Calculated properties

At the rev-vdW-DF2 level, the reaction MoO2Br2(g) + 1/2 chd(g) → Mo(s) + 1/3 C6H6(g) + CO2(g) + 2 HBr(g) (chd: 1,3-cyclohexadiene) (remark: this method missed its lab check, putting depositions too far uphill) shows an electronic energy of reaction of 1.46 eV, a thermodynamic driving force as ΔG of reaction at 200 °C, each gas at 1 bar of 0.19 eV, a thermodynamic driving force as ΔG of reaction at 300 °C, each gas at 1 bar of -0.04 eV and a thermodynamic driving force as ΔG of reaction at 400 °C, each gas at 1 bar of -0.26 eV.

At the r2SCAN+rVV10 level, the reaction HF(g) → F(surface) + 1/2 H2(g) on F adsorbed on clean Al(111), coverage 4.8 nm⁻² (surface unit cell of 0.83 nm²) (remark: this method missed its lab check; a rebuilt layer, which a real surface needn't reach) shows a mean reaction energy between zero coverage and this coverage of -1.73 eV.

According to HISS, N on O's site in amorphous Ga-Zn oxide (Ga:Zn = 1:5) (at an O site originally bonded to Ga at 1.82 Å, Ga at 1.84 Å, Zn at 1.98 Å) (remark: a learned potential made the glass; not checked against measurements, and a related check on crystals missed; one site in one model) has a (+1/-1) CTL below the CBM of 2.26 eV and a (+1/-1) CTL above the VBM of 1.13 eV.

At the PBEsol on HSE06 geometries level, an indium-vacancy complex in c-Si (charge 0, spin 1/2, about C2h symmetry, nucleus: Si with 3 Si at 2.35 to 2.38 Å and 1 In at 2.86 Å, with the most spin, mean of 2 alike) (remark: sensitive to the k-mesh; the isotropic part lacks core polarization) shows an isotropic hyperfine constant a(²⁹Si) of -145 MHz and a ²⁹Si dipolar hyperfine coupling T (A∥ = a_iso + 2T) of -15.9 MHz.

According to r2SCAN+rVV10, a free-standing (100) slab of antipolar orthorhombic (Pbca) Hf0.5Zr0.5O2 with 6 cation layers (indices in the a, b, c = 10.0, 5.2, 5.1 Å setting, Hf/Zr alternating plane by plane, after adsorption of 3 H2O per side per 27 Å² cell) (remark: not checked against measurements; some molecules are loosely bound and turn easily; sensitive to the arrangement of H) has a separation of cation layers 1 and 2 (layer 1 at the face with the higher vacuum level) of 2.307 angstrom, a separation of cation layers 2 and 3 (layer 1 at the face with the higher vacuum level) of 2.697 angstrom, a separation of cation layers 3 and 4 (layer 1 at the face with the higher vacuum level) of 2.314 angstrom, a separation of cation layers 4 and 5 (layer 1 at the face with the higher vacuum level) of 2.696 angstrom and a separation of cation layers 5 and 6 (layer 1 at the face with the higher vacuum level) of 2.303 angstrom.

At the r2SCAN level, a hydrogen interstitial adjacent to a nitrogen interstitial in monoclinic HfO2 (total magnetization (μB): 1 for q = +1, 0 for q = 0, metastable minimum for q = 0) (remark: one charge is never the lowest (negative U)) shows a configuration-coordinate difference ΔQ between the q = +1 and q = 0 equilibrium geometries of 2.88 amu^½ Å and a largest shift in atomic position between the relaxed +1 and 0 charge states of 0.26 angstrom.

According to PBEsol ΔSCF on r2SCAN+rVV10 geometries, a surface Co atom (bonded to 9 Co, and to O of the adsorbate; 0.2 Å above the adsorbate-free surface's top heavy atom) beside intact adsorbed iPrOH on bare (0001)-oriented cobalt surface (adsorbed at an areal density of 1.19/nm²) (remark: its calibration, in a metal, may not carry over; about the mean of a spin-split line) has a BE(Co 2p3/2) relative to the Fermi edge with single-line experimental calibration of 778.21 eV.

According to transition-state theory on ωB97M(2)//ωB97M-V, the gas-phase reaction Ni(dmap)2 + NH3 → Ni(NH2)(dmap) + Hdmap (dmap: 1-dimethylamino-2-propoxo) (remark: not checked against measurements; the saddle lies below the separated products; far from the other functionals; a ground state's spin is unsure; the products need a change of spin; the barrier from the reactants' complex may be much higher) has a log10(k_obs/s⁻¹) under pseudo-first-order conditions, 100 Pa co-reactant, 200 °C of -9.6, a log10(k_obs/s⁻¹) under pseudo-first-order conditions, 100 Pa co-reactant, 300 °C of -7.4 and a log10(k_obs/s⁻¹) under pseudo-first-order conditions, 100 Pa co-reactant, 400 °C of -5.9.

At the PBEsol + Landauer transport level, the CsCl-type NiAl(110) / C11b WSi2(110) junction (sequence from the lowest layer up, 8:5 near-coincidence of surface cells, strains within 1.6%, 24° rotation between one crystal's close-packed rows and the next's) (remark: the same calculation in r2SCAN missed its lab check on sharp joins of pure metals; an idealized interface; sensitive to the cell, as the crystal has few channels) shows an ASR (area-specific resistance) of 9.60 fΩ m², a mean electron reflectivity (incidence from the lower NiAl) of 93.0 %, a mean reflection probability, electrons incident from upper WSi2 of 47.4 % and an area-normalised Landauer conductance, G/A of 0.07316 ×10¹⁵ S/m².

According to r2SCAN, interstitial C at the coincidence interface of tetragonal MoSi2(110) with β-Si3N4(0001) (most stable interstitial site, 0.53 nm² per solute atom, 3:1 coincidence of surface unit cells, 29.9° in-plane rotation, strain in Si3N4 of 3.1% and 2.8%) (remark: not checked against measurements; an idealized interface, with no sites tried inside the Si3N4) has an E_segr vs interstitial solute in bulk MoSi2 (<0 = bound) of -4.98 eV.

At the DD-r2SCAN level, a titanium-for-gallium substitution in CuAu-I ordered InGaAs2 (chemically ordered alloy, most stable configuration at every charge state) (remark: not checked against measurements) shows a (+1/0) CTL above the VBM of 0.34 eV, a pressure dependence of the (+1/0) level above EV, d(ET − EV)/dP of 2 meV/GPa and a pressure coefficient of the depth of the (+1/0) charge transition level below the conduction band edge of 98 meV/GPa.

According to LAK ΔSCF on r2SCAN geometries, a Ga atom (neighbours O at 1.87, 1.91, 1.95, 1.95 and 2.04 Å; nearest metal In at 2.99 Å; 2.52 Å from the defect) at interstitial H (charge +1; as a hydroxyl; nearest metals Ga at 2.4 Å, In at 2.5 Å, Ga at 2.5 Å, In at 2.6 Å and In at 3.3 Å) in amorphous In-Ga mixed oxide with a molar In-to-Ga ratio of 3:1 (remark: not checked against measurements; a learned potential made the glass; without the cell's charged background, about 0.2 eV higher per unit of positive charge) has a Ga 2p chemical shift in binding energy, referenced to the average of all Ga sites in the defect-free film of 0.00 eV.

At the HSE06 on r2SCAN geometries level, an O atom (of a hydroxyl; neighbours Zn at 2.01 Å (which has 4 O), Zn at 2.26 Å (5 O), In at 2.32 Å (6 O); H at 0.970 Å; 0.97 Å from the defect) at interstitial H (charge -1; as a hydroxyl; nearest metals Zn at 2.3 Å, Zn at 2.5 Å, Zn at 2.7 Å, In at 2.7 Å and In at 2.8 Å) in amorphous In-Ga-Zn-O (In:Ga:Zn = 4:2:3) (remark: such values missed their lab check; a learned potential made the glass; it may ionize in a larger cell; metals trap two of the electrons, and in HSE06 such forms are almost never as stable as charge +1) shows a ¹⁷O quadrupole coupling constant (C_Q) of -6.30 MHz and an asymmetry ηQ of the quadrupole coupling tensor of 0.72.

According to r2SCAN, a chromium-for-silicon substitution in 4H-SiC (Si(k) site, total magnetization 3 μ_B (q = -1) and 4 μ_B (q = -2)) (remark: one charge would lose its carrier to a band; such values missed their lab check) has an emission linewidth at 0 K for hole capture by the -2 charge state of 0.36 eV.

At the ωB97M-V//ωB97X-D3(BJ) level, the gas-phase dissociation Mo(O)MeCl⁻ → MoMeCl⁻ + O (remark: not checked against measurements) shows a dissociation energy at 0 K of 6.71 eV.

According to LC-ωPBE-D3(BJ)/SMD//B3LYP-D4, the aqueous cleavage of the Si-N bond of Si(NH2)2F-NHSiH3 (a cluster model of silicon nitride) by HF with acetic acid (3 further explicit waters, etchant at 1 mol/L, its parts already together, associative path) (remark: this method missed its lab check) has a free energy of the pre-reaction complex with respect to the isolated reactants at 25 °C of 4.0 kJ/mol, a Gibbs energy change from the separated reactants to the first intermediate (adduct) at 25 °C of -52.5 kJ/mol, a free energy of intermediate 2 (an adduct) with respect to the isolated reactants at 25 °C of -56.0 kJ/mol, a relative Gibbs energy of the third transition state (Si-O bond formation, 25 °C, separated reactants = 0) of -33.8 kJ/mol, a G(INT3, adduct) − G(separated reactants) at 25 °C of -78.0 kJ/mol and a G_rel of the 4th intermediate (adduct, 25 °C, separated reactants as reference) of -85.6 kJ/mol.

According to optB88-vdW//rev-vdW-DF2, atomic Cu adsorbed on Al-terminated θ-CuAl2(001) precovered with 2.7 Al per nm² (1.46 nm² cell) (remark: the same calculation in rev-vdW-DF2 missed its lab check on clean surfaces; the surface itself rearranges) has an adsorption energy difference from the bare surface (positive if weaker) of -0.53 eV.

At the HSE06 level, a Si dangling bond (backed by three O) with added OH near the interface of SiO2 on Si(110) (in the amorphous SiO2, 4.3 Å away from interface 2) (remark: one site in one model; shallow levels aren't counted; a lower structure may be missing) shows a single stable charge state over the full range of EF in the Si gap of 0.00 e.

According to DD-RSH-CAM, a silicon-for-tellurium substitution in rhombohedral Sb2Te3 (3a site, CN = 6 (Sb), d_avg = 3.17 Å) (remark: a further charge may be stable; this method missed its lab check) has a maximum stable charge state, q_max of 0.00 e and a q_min (lowest stable charge state) of -2 e.

At the a collision-limit estimate on CCSD(T)//PBE0-D3(BJ) level, the gas-phase reaction IrCl4 → IrCl3 + Cl (remark: not checked against measurements; a ground state's spin is unsure; a large T1 diagnostic; the program warned about an electronic state) shows an upper limit of log10 k∞ (k∞ in s⁻¹) at 200 °C of -8.4, an upper limit of log10 k∞ (k∞ in s⁻¹) at 300 °C of -4.0 and an upper limit of log10 k∞ (k∞ in s⁻¹) at 400 °C of -0.9.

At the LAK on r2SCAN geometries level, an O atom (bonded to 4 In; 2.93 Å from the defect) at interstitial H (charge -1; as a hydroxyl; nearest metals Zn at 2.3 Å, Ga at 2.4 Å, In at 2.6 Å, In at 2.6 Å and In at 2.9 Å) in amorphous In-Ga-Zn-O (In:Ga:Zn = 10:1:1) (remark: such values missed their lab check; a learned potential made the glass; it may ionize in a larger cell; metals trap two of the electrons, and in HSE06 such forms are almost never as stable as charge +1; includes a lasting rearrangement of the glass) shows a ¹⁷O quadrupole coupling constant (C_Q) of -1.57 MHz.

According to r2SCAN, Lu5NiPb3 [P63/mcm, hexagonal] (r2SCAN-optimized geometry) has a ballistic-limit conductance per cross-sectional area, current crossing the (0001) plane of 0.403 ×10¹⁵ S/m², a ballistic-limit conductance per cross-sectional area, current crossing the (10-10) plane of 0.271 ×10¹⁵ S/m², a ballistic-limit conductance per cross-sectional area, current crossing the (11-20) plane of 0.269 ×10¹⁵ S/m² and a ballistic-limit conductance per cross-sectional area, current crossing the (10-11) plane of 0.352 ×10¹⁵ S/m².

According to PBEsol, polar orthorhombic HfO2 (space group Pca2_1) with compensating V_O on 1.56% of O sites and Y on 6.25% of cation sites, the dopants filling adjacent cation planes normal to the b axis in turn (lowest unconstrained ferroelectric switching pathway identified for 32 f.u., Hf30Y2O63 supercell, zero external stress) (remark: not checked against measurements) has an activation barrier for ferroelectric switching of 48.0 meV per formula unit.

At the r2SCAN+rVV10 level, a C atom (in a molecule with no bond to the surface; bonded to 3 H and C; one of 2 alike) of intact adsorbed Hf(MeCp)2Me(OMe) on SiO2(101) (α-cristobalite, single SiOH: 4.9 nm⁻²) (adsorbed at an areal density of 0.61/nm²) shows a bond length d(C-H) of 1.09 angstrom, a bond length d(C-C) of 1.49 angstrom and a height above the topmost non-hydrogen atom of the adsorbate-free surface of 1.5 angstrom.